a free-standing (111) film of 5 cation layers cut from non-polar orthorhombic (Pbcn) HfO2, indexed on a 4.9 × 5.7 × 5.2 Å cell, at -1.5% biaxial strain, bare | r2SCAN+rVV10 (remark: not checked against measurements; it may have no barrier to the lower form; only metastable) | ECN of cation layer 1 from the higher-vacuum-level face: 5.0 | ECN of cation layer 2 from the higher-vacuum-level face: 5.8 | ECN of cation layer 3 from the higher-vacuum-level face: 6.0 | ECN of cation layer 4 from the higher-vacuum-level face: 6.2 | ECN of cation layer 5 from the higher-vacuum-level face: 5.4
slab model of the monoclinic ZrO<sub>2</sub> (010) surface (P21/c, free-standing, 6 cation layers), H<sub>2</sub>O coverage of 2 per 27 Å² on each side | r2SCAN+rVV10 (remark: not checked against measurements) | ECoN in cation layer 1 from the surface (mean of both sides): 6.9 | ECoN in cation layer 2 from the surface (mean of both sides): 6.7 | ECoN in cation layer 3 from the surface (mean of both sides): 6.7
a free-standing (110) film of 4 cation layers cut from rutile (P42/mnm) GeO2, 2×1 cell, with 2 NH3 taken up on each face per 36 Å² cell | r2SCAN+rVV10 (remark: not checked against measurements) | ECoN in cation layer 1 from the surface (mean of both sides): 6.0 | ECoN in cation layer 2 from the surface (mean of both sides): 6.0